HSE06 run on amorphous Sb25As15Se60 (remark: a learned potential made the glass) finished: calculated band gap (tail states excluded) = 1.98 eV
r2SCAN+rVV10 run on glassy C0.47Si0.21H0.18N0.14 (2.562 g/cm3) (remark: a learned potential made the glass) finished: Young's modulus of elasticity = 225 GPa, mean coordination = 3.49, avg. bond length = 1.678 angstrom, ΔE_form = -0.0267 eV atom⁻¹, calculated pressure = 3.7 GPa
r2SCAN with HSE06's shift run on glassy La2O3-SiO2-ZrO2-Sc2O3 (33.1 mol% SiO2, 23 mol% ZrO2 and 8.6 mol% Sc2O3, balance La2O3) (remark: a learned potential made the glass) finished: calculated E_Tauc = 5.49 eV, n at 633 nm = 1.967
r2SCAN run on glassy SiO2-Al2O3-Y2O3 (19 mol% Al2O3 and 17 mol% Y2O3, balance SiO2) (remark: a learned potential made the glass) finished: energy of formation per atom = -3.197 eV atom⁻¹
r2SCAN run on glassy Al0.9Si0.1OxNy (N/(N+O) = 0.27) (remark: a learned potential made the glass) finished: static k value = 8.71
r2SCAN with HSE06's shift run on glassy SnO2-ZnO-GeO2 (22 mol% ZnO and 14 mol% GeO2, balance SnO2) (remark: a learned potential made the glass) finished: n at 633 nm = 2.059
r2SCAN with HSE06's shift run on glassy As23Sb23Se54 (remark: a learned potential made the glass; this method failed a lab check: Tauc gap, between like materials) finished: calculated E_Tauc = 1.34 eV
r2SCAN+rVV10 run on glassy Ta2O5-Ga2O3-TiO2 (36.1 mol% TiO2 and 21.3 mol% Ga2O3, balance Ta2O5) (remark: a learned potential made the glass) finished: density (d) = 6.378 g/cm^3, Young's modulus of elasticity = 92.3 GPa, average coordination number of the cations = 5.25, avg. bond length = 1.940 angstrom, ΔE_form = -2.85 eV atom⁻¹
r2SCAN+rVV10 run on glassy La2O3-Al2O3-ZrO2-Sc2O3 (27.6 mol% ZrO2, 19.8 mol% Al2O3 and 10.3 mol% Sc2O3, balance La2O3) (remark: a learned potential made the glass) finished: density (d) = 5.383 g/cm^3, Young's modulus of elasticity = 102 GPa, average coordination number of the cations = 6.08, avg. bond length = 2.274 angstrom, ΔE_form = -3.63 eV atom⁻¹
r2SCAN+rVV10 run on glassy As21Ge40Se39 (remark: a learned potential made the glass) finished: density (d) = 4.732 g/cm^3, Young's modulus of elasticity = 31.1 GPa, mean coordination = 3.02, avg. bond length = 2.457 angstrom, ΔE_form = -0.0699 eV atom⁻¹
r2SCAN run on amorphous Sn29In28Zn26Zr17 oxide (remark: a learned potential made the glass) finished: static k value = 15.9
r2SCAN+rVV10 run on glassy As37S6Sb29Se28 (remark: a learned potential made the glass) finished: density (d) = 5.091 g/cm^3, Young's modulus of elasticity = 23.0 GPa, mean coordination = 2.75, avg. bond length = 2.588 angstrom, ΔE_form = -0.0254 eV atom⁻¹
r2SCAN with HSE06's shift run on glassy Si0.76Ca0.24OxNy (N/(N+O) = 0.52) (remark: a learned potential made the glass) finished: calculated E_Tauc = 5.05 eV, n at 633 nm = 1.828
r2SCAN+rVV10 run on amorphous Ta84Si16 oxide (remark: a learned potential made the glass) finished: density (d) = 6.430 g/cm^3, Young's modulus of elasticity = 79.1 GPa, average coordination number of the cations = 5.20, avg. bond length = 1.900 angstrom, ΔE_form = -3.00 eV atom⁻¹
r2SCAN with HSE06's shift run on glassy La2O3-SrO-ZrO2-TiO2 (26.4 mol% SrO, 23.6 mol% ZrO2 and 11.1 mol% TiO2, balance La2O3) (remark: a learned potential made the glass) finished: calculated E_Tauc = 4.78 eV, n at 633 nm = 2.055
r2SCAN with HSE06's shift run on glassy ZnO-In2O3-ZrO2 (24.2 mol% In2O3 and 18.6 mol% ZrO2, balance ZnO) (remark: a learned potential made the glass) finished: n at 633 nm = 2.092